Calculated properties

* orthorhombic As3 In4 N1 [Amm2, no. 38]: DFT-PBEsol (remark: without LO-TO splitting) highest optical phonon frequency at Γ 435 cm⁻¹
* TiNi2 [Cmcm]: SevenNet-0 (machine-learned potential) (remark: without LO-TO splitting) highest optical phonon frequency at Γ 275 cm⁻¹
* rhombohedral Au3 Bi1 In1 Sn1 [R3, no. 146], shear strain of +1.8% between the [11-20] and [1-100] directions: DFT-PBEsol (remark: without LO-TO splitting) highest optical phonon frequency at Γ 153 cm⁻¹
* monoclinic Se4 Sn2 Te2 Ti1 [C2/m, no. 12], at 3 GPa: r2SCAN+D3(BJ) (remark: without LO-TO splitting) highest optical phonon frequency at Γ 265 cm⁻¹
* tetragonal Cu1 La2 Pd1 [P4/mmm, no. 123]: PET-OMat-S (machine-learned potential) (remark: without LO-TO splitting) highest optical phonon frequency at Γ 109 cm⁻¹
* tetragonal Al1 Mg1 Sr1 [P4/nmm, no. 129]: DFT-PBEsol (remark: without LO-TO splitting) highest optical phonon frequency at Γ 247 cm⁻¹
* rhombohedral H1 I1 N2 Sr4 [R-3m, no. 166], constrained to the Ba4N2HI lattice: DFT-r2SCAN (remark: without LO-TO splitting) highest optical phonon frequency at Γ 532 cm⁻¹
* tetragonal Ca1 Cs1 P1 [P4/nmm, no. 129]: optB88-vdW (remark: without LO-TO splitting) highest optical phonon frequency at Γ 242 cm⁻¹
* hexagonal Te2 Ti1 [P6_3/mmc, no. 194]: r2SCAN+rVV10 (remark: without LO-TO splitting) highest optical phonon frequency at Γ 279 cm⁻¹
* orthorhombic C1 Nb1 Ta1 [Fmmm, no. 69]: DFT-PBEsol (remark: without LO-TO splitting) highest optical phonon frequency at Γ 518 cm⁻¹
* GaAl3P3Sb [Cm], at 1 GPa: PET-OMat-S (machine-learned potential) (remark: without LO-TO splitting) highest optical phonon frequency at Γ 417 cm⁻¹
* orthorhombic Br2 Li5 N1 [Immm, no. 71], shear strain of +2.25% between the [010] and [100] directions: DFT-PBEsol (remark: without LO-TO splitting) highest optical phonon frequency at Γ 660 cm⁻¹
* IF5 [Cmc21]: r2SCAN+D3(BJ) (remark: without LO-TO splitting) highest optical phonon frequency at Γ 689 cm⁻¹
* CaGaH5 [F-43m]: DFT-HSE06 (remark: without LO-TO splitting) highest optical phonon frequency at Γ 1916 cm⁻¹
* MnRuP4 [P2/m], on the lattice of MnRuAs4: DFT-PBEsol (remark: without LO-TO splitting) highest optical phonon frequency at Γ 381 cm⁻¹
* rhombohedral Au1 Cu2 Ni1 [R3m, no. 160]: PET-OMat-S (machine-learned potential) (remark: without LO-TO splitting) highest optical phonon frequency at Γ 258 cm⁻¹